formula	space group	system	method	remark	result
wurtzite zinc(II) oxide	P63mc	P on the O site	DFT-r2SCAN	this charge state isn't settled	on-site magnetic moment of P in the +4 charge state, integrated over the PAW sphere 0.07 μB; on-site magnetic moment of P in the 0 charge state, integrated over the PAW sphere 0.27 μB
PSG with a cation fraction P/(P + Si) of 1/9 (model Si32P4O74)	-	reaction Si-O + HCl → Si-Cl + H-O of one molecule with one Si-O bond, site selected as typical, Si–O distance 1.61 Å, first shell of 4 O for the attacked Si and 2 Si for the leaving O, Si–O–Si = 158°	r2SCAN+rVV10	not checked against measurements; the glass is a bond-switching model	ΔE(free molecule + empty glass → pre-reaction complex) -0.35 eV
low quartz (silicon dioxide)	-	Cr on the Si site, charge -2, spin 2, about C2 symmetry, nucleus: O with 2 Si at 1.60 to 1.61 Å, 3.57 Å from the atom with the most spin, mean of 4 alike	DFT-HSE06	-	¹⁷O A-tensor eigenvalue of smallest magnitude -0.19 MHz; ¹⁷O A-tensor eigenvalue of intermediate magnitude -0.22 MHz; ¹⁷O A-tensor eigenvalue of largest magnitude -1.02 MHz; core-polarization contribution to the ¹⁷O isotropic hyperfine coupling constant 0.03 MHz
gas-phase ion-pair formation e⁻ + GeMe(SiH3) → GeMe⁺ + SiH3⁻ + e⁻	-	-	PBE0-D3(BJ)//ωB97X-D3(BJ)	not checked against measurements	0 K thermochemical threshold energy 8.07 eV
neutral complex [Pb(HO2)(H2O2)(OH)] in water	-	distorted trigonal pyramidal, singlet, ligand bound by 1 O and 1 OH, protonated at O ×2 and coordinated O; ligand, in any protonation state: peroxide	ωB97M-V/SMD//B3LYP-D4 with no outer waters	-	Pb IAO atomic charge 1.30 e; IAO-derived net charge of bound HO2 -0.69 e; IAO-derived net charge of bound H2O2 -0.05 e; net IAO charge on coordinated hydroxide -0.56 e; highest IAO charge on any H atom 0.430 e
CH3CCH adsorbed on the N termination of epsilon-TaN(10-11)	-	-	r2SCAN+rVV10//rev-vdW-DF2	the same calculation in rev-vdW-DF2 missed its lab check on binding energies	harmonic free energy of adsorption at 10 Pa and 200 °C -2.55 eV; harmonic free energy of adsorption at 10 Pa and 300 °C -2.27 eV; harmonic free energy of adsorption at 10 Pa and 400 °C -2.00 eV
amorphous InGaZnO4 with a low mass density of 5.24 g cm⁻³	-	O atom (bonded to 2 In and 1 Zn; 3.95 Å from the defect) at an O vacancy holding two H (charge +2; as one H on metal and a hydroxyl; the missing O was bonded to 2 Ga and 1 Zn; nearest metals Ga at 1.7 Å, Ga at 1.9 Å, In at 4.0 Å, Ga at 4.0 Å and Zn at 4.2 Å)	DFT-r2SCAN	not checked against measurements; a learned potential made the glass; without the cell's charged background, about 0.2 eV higher per unit of positive charge; with the core hole its sign may differ	O 1s binding energy shift in the initial-state approximation, relative to the O mean in the pristine film -0.19 eV; defect-induced initial-state shift in the O 1s binding energy of the same atom 0.03 eV
diamond cubic silicon	Fd-3m	substitutional Cl dopant, total spin moment of 1 μB in the +2 charge state and 0 μB in the +1 charge state	DD-r2SCAN	the spin is unsure; may be a broken-symmetry spin state	ε(+/2+) − Ev 0.09 eV; Ec − ε(+/2+) 1.06 eV
bare Ru(0001) slab	-	reaction Ru(tmm)(CO)3 → C7H5O3Ru* + H* (by C-H scission; Ru(tmm)(CO)3 = tricarbonyl(trimethylenemethane)ruthenium) at a full inhibitor layer of butanal (bound by butanal → C4H7O* + ½ H2; 3.8 per nm²), less one molecule per cell,, supercell area 1.57 nm², p_gas = 10 Pa	transition-state theory on optB88-vdW//r2SCAN+rVV10	not checked against measurements; an unconfirmed saddle; assumes that the H is carried off; the inhibitors move aside, over an unknown barrier; with estimated vibrations	log10 of the net rate per site in s⁻¹ at 150 °C, ignoring competing reactions 0.0; log10 of the net rate per site in s⁻¹ at 250 °C, ignoring competing reactions -0.3; log10 of the net rate per site in s⁻¹ at 350 °C, ignoring competing reactions -0.4
V2B3	Cmcm	r2SCAN-optimized geometry with lattice parameters c < a < b	PBEsol + Boltzmann transport with a constant mean free path	not checked against measurements	three-axis average of the transverse orbital MR at a field-mean free path product of 100 T nm 2.0 %; three-axis average of the transverse orbital MR at a field-mean free path product of 1000 T nm 46 %; longitudinal orbital MR (three-axis average, field × mean free path = 100 T nm) 1.1 %; longitudinal orbital MR (three-axis average, field × mean free path = 1000 T nm) 18 %
C6H6NO2⁺(aq)	-	singlet, protonated at carboxyl O and ring N; ligand, in any protonation state: picolinate	B3LYP-D4/C-PCM with no outer waters	-	distance from the most positive H to its bonded O atom 0.978 Å; vibrational zero-point energy 306.9 kJ/mol
wurtzite AlN with Mg on 12.5% of the cation sites and W on 4.17% of the cation sites	-	stress-free, one quasi-random Al40Mg6W2N48 cell	r2SCAN+rVV10	-	ε11^S (static, ⊥ c) 8.52; static dielectric constant along c at fixed strain 10.77
amorphous Si3N4 with 4.3 NH2 and 4.3 NH per nm²	-	reaction BuCCH → C6H9* + H* (by C-H scission, opening one of the surface's Si-N bonds; BuCCH = 1-hexyne), 1.16 nm² cell	HSE06-D3(BJ)//r2SCAN+rVV10	not checked against measurements; its edge-sharing tetrahedra may be unusually reactive; one patch of a glass that a learned potential made; the slab has a lower form	ΔE_rxn (separated reactants → adsorbed products) -0.58 eV
gaseous TaCl5(NHMe2)	-	name: pentachloro(dimethylamine)tantalum	B2GP-PLYP-D3(BJ)//ωB97X-D3(BJ)	not checked against measurements	vertical ionisation energy (VIE) 10.30 eV; adiabatic ionisation energy (cation relaxes to weakly associated fragments) 9.04 eV; VEA 1.83 eV; EA_ad 2.14 eV; VDE (anion) 2.38 eV
reaction Ti(CH3CH(CH3)O)2* + H* → Ti(CH3CH(CH3)O)* + CH3CH(CH3)OH* on Si-terminated C49-TiSi2(021) (axes a < c < b)	-	-	harmonic transition-state theory on r2SCAN+rVV10//rev-vdW-DF2	the same calculation in rev-vdW-DF2 missed its lab check on barriers; only an estimate, as no saddle converged	log₁₀(k_−1/s⁻¹), reverse step, per site with θ = 1 for each reacting adsorbate, T = 300 °C 9.2
cleavage of hydrogen from surface-bound AlH2I, with AlHI and H both staying adsorbed, on Al3Ta(110) terminated by aluminum	-	-	r2SCAN+rVV10//rev-vdW-DF2	this method puts whole depositions too far uphill	reaction energy E_rxn, non-interacting separate adsorbates 0.77 eV
wz-AlN:Mg,Mo with 25% Mg and 8.33% Mo as percentages of all cation sites	-	stress-free, single Al32Mg12Mo4N48 special quasirandom structure, collective polarization reversal through the hexagonal-BN-like intermediate	HSE06 on r2SCAN+rVV10 geometries	an electronic state is unsure; a structure wasn't relaxed in its final electronic state	calculated band gap (at the transition state) 0.94 eV
Me2NNH2 adsorbed on hydroxylated α-Al2O3(0001), with 15.3 bridging OH per nm²	-	coverage 0.73 per nm², intact	r2SCAN+rVV10	-	q_ads (Bader, net) 0.05 e; vacuum level shift upon adsorption -0.37 eV
SiI3CH2CHCH2* → CH2CHCH2* + SiI3* step on the Ni-terminated (100) facet of δ-Ni2Si, indexed with b < a < c	-	-	rev-vdW-DF2	this method missed its lab check; only an estimate, as no saddle converged	activation energy (Ea) relative to the adsorbed reactant state 0.40 eV; Ea,app (from the gas-phase reactant) -2.05 eV
boundary diffusion of O in fcc Rh along the Σ11 (113)[1-10] symmetric tilt boundary	-	-	DFT-r2SCAN	this method missed its lab check	E_seg relative to the most stable bulk Rh site (negative = bound) -0.63 eV
the gas-phase reaction AlH(N(CH3)2)2 → AlH2(N(CH3)2) + CH3NCH2	-	-	ωB97M-V//PBE0-D3(BJ)	this method missed its lab check	heat of reaction, ΔH, at 298 K 168.8 kJ/mol
SiC (silicon carbide)	P63mc	primary knock-on carbon atom, one simulation of a 22.6 eV primary knock-on atom with 4 bonds to Si on one of the crystallographically distinct 4H sites, supercell of 192 atoms at 0 K, launched in the [-0.03 -0.97 1 0.8] direction, 57° from head-on to a bonded atom, along a line missing the silicon atom 4.1 Å ahead by 1.6 Å	r2SCAN molecular dynamics	-	kinetic energy of the primary knock-on atom at 24.24 fs 3.47 eV; kinetic energy of the primary knock-on atom at 37.08 fs 1.27 eV; kinetic energy of the primary knock-on atom at 54.68 fs 0.07 eV; kinetic energy of the primary knock-on atom at 82.63 fs 0.13 eV; kinetic energy of the primary knock-on atom at 121.73 fs 0.43 eV; kinetic energy of the primary knock-on atom at 182.28 fs 0.71 eV
Si adatom on Ni/Si-terminated fluorite NiSi2(110)	-	without surface reconstruction	DFT-PBEsol	not checked against measurements; which defect holds an off-stoichiometry is unsure; this ideal face wouldn't be stable in equilibrium	effective formation energy (stoichiometric bulk reference, 300 °C) 0.03 eV
aqueous-phase [Pt(CH3N5)(OH)(H2O)2]+	-	square planar, singlet, ligand bound by 1 ring N, protonated at ring N; ligand, in any protonation state: 5-aminotetrazolate	ωB97M-V/SMD//B3LYP-D4 with 12 explicit outer waters	-	total IAO charge on the outer water molecules 0.31 e
monoclinic hafnium dioxide	-	C on the O site next to Mg on the Hf site, q = +2, 3-coordinate O site, point group C1	PBEsol at r2SCAN's lattice	-	⟨d(C–O)⟩ over 2 O neighbors of the defect C 1.327 Å
aqueous [CoCl2(H2O)4]⁺	-	octahedral, singlet	ωB97M-V/SMD//B3LYP-D4 with no outer waters	a closed shell was kept, though an open one is lower	HOMO energy level (E_HOMO) -10.670 eV; LUMO energy level (E_LUMO, potentially a diffuse state) -1.520 eV; continuum-model energy of solvation -345.7 kJ/mol; molecular dipole moment referenced to the center of mass 3.81 D
TiN(111) covered by a complete O layer continuing the N sublattice, with H on one third of the O atoms	-	reaction O-H* + Ru(EtCp)2 → O-Ru(EtCp)* + EtCpH (Ru(EtCp)2 = bis(ethylcyclopentadienyl)ruthenium) at a full inhibitor layer of trimethoxy(propyl)silane (bound by Si(nPr)(OMe)3 + H* → SiC5H13O2* + CH4O; 1.8 per nm²), supercell area 1.62 nm², p_gas = 10 Pa	transition-state theory on r2SCAN+rVV10	not checked against measurements; an unconfirmed saddle; with estimated vibrations	log10 of the net rate per site in s⁻¹ at 150 °C, ignoring competing reactions -24.5; log10 of the net rate per site in s⁻¹ at 250 °C, ignoring competing reactions -20.0; log10 of the net rate per site in s⁻¹ at 350 °C, ignoring competing reactions -16.9
isolated system of one neutral lithium atom and one neutral chlorine atom	-	lowest state identified, spin-unrestricted SCF	scalar-relativistic ωB97M-V	unlike r2SCAN's	net number of unpaired spins at a separation of 0.1 Å 0.00
CuAl2 (copper dialuminide)	I4/mcm	freestanding 0.8 nm thick membrane with (100) surface orientation, made, 8 atomic planes, both surfaces truncated at the Al plane 1.09 Å above the next Al plane, current in the [010] direction at 300 K	DFT-r2SCAN	not checked against measurements	width-normalized ballistic conductance 7.79 G₀/nm; area-normalized ballistic conductance 0.755 ×10¹⁵ S/m²; ratio of ballistic conductance per cross-sectional area to that of the bulk 0.813; (σ/τ)/(σ/τ)_bulk at equal constant τ 0.897
an NbOI2-type monolayer of NbOI2 in its polar form	-	doped by two symmetric gates, carriers at 300 K, atoms held fixed	DFT-PBEsol	not checked against measurements; rough if the carriers fill a light pocket	μ − E_VBM at an areal hole density of 10×10¹³ cm⁻² -46 meV; μ − E_VBM at an areal hole density of 3×10¹³ cm⁻² 3 meV; μ − E_VBM at an areal hole density of 1×10¹³ cm⁻² 35 meV; electron chemical potential referenced to the conduction band minimum (CBM) at n2D = 1×10¹³ cm⁻² 63 meV; electron chemical potential referenced to the conduction band minimum (CBM) at n2D = 3×10¹³ cm⁻² 129 meV
atomic F adsorbed on Ir(111), with a quarter layer of O in fcc hollows (2×2)	-	coverage of 0.98 × 10¹⁴ cm⁻²	rev-vdW-DF2	not checked against measurements	adsorption energy, negative when adsorption is favourable -3.76 eV; adsorption energy referenced to half a gas-phase F2 molecule -2.58 eV
Al/Ir-terminated IrAl(110) with adsorbed AlF2	-	-	RPBE//rev-vdW-DF2	the same calculation in rev-vdW-DF2 missed its lab check	formation energy referenced to solid Al and gas-phase HF and H2 -4.02 eV